First-principles data

PBE0-D3(BJ)//ωB97X-D3(BJ) run on the gas-phase dissociative electron attachment e⁻ + Me2CO → CH3CO + CH3⁻, parent molecule: acetone (remark: not checked against measurements) finished: thermochemical threshold energy at 0 K = 3.60 eV
HSE06-D3(BJ)//r2SCAN+rVV10 run on non-crystalline Si3N4 with 4.3 surface NH2 and 4.3 surface NH per square nanometer, reaction [C4H10O3Si]H* + HfCp(NMe2)3 → [C4H10O3Si]Hf(C5H5)(NMe2)2* + HNMe2 (HfCp(NMe2)3 = (cyclopentadienyl)tris(dimethylamido)hafnium) at a full inhibitor layer of butyltrihydroxysilane (bound by Si(nBu)(OH)3 + NH2* → SiC4H11O3* + NH3; 3.4 per nm²), 1.16 nm² cell (remark: not checked against measurements; an unconfirmed saddle; its edge-sharing tetrahedra may be unusually reactive; one patch of a glass that a learned potential made; the slab has a lower form) finished: transition-state energy (relative to the separated reactants) = 0.09 eV, activation barrier (from the adsorbed state) = 0.79 eV
rev-vdW-DF2 run on an adlayer of CO on Al-terminated Al3Ti(110), 1.4 nm² cell (remark: the surface itself rearranges; at best metastable in rev-vdW-DF2; a forced packing, past saturation) finished: work function (15.0 per nm²) = 4.90 eV
r2SCAN with half a core hole run on a-InGaZnO4 at a low density of 5.53 g/cm³, O atom (neighbours Ga at 1.81 Å (which has 4 O), Zn at 1.92 Å (4 O), In at 2.17 Å (4 O); 3.32 Å from the defect) at an O vacancy (charge 0; the missing O was bonded to 2 In and 1 Ga; nearest metals In at 1.5 Å, Ga at 1.7 Å, In at 2.5 Å, Zn at 3.2 Å and In at 3.5 Å) (remark: such values missed their lab check; a learned potential made the glass) finished: shift of the onset of the O K-edge absorption (relative to the same atom without the defect) = -0.24 eV, shift of the centroid of the O K-edge absorption (relative to the same atom without the defect) = -0.21 eV